Crystal, Space group, Case, Theory, Electron work function [eV]
filled beta-Mn-type Mo₃Pd₂N, -, "(001) face, 5.1 Å film", HSE06, 4.3
MgPtPdGe, F-43m, "(110) face, 6.6 Å film", HSE06, 4.4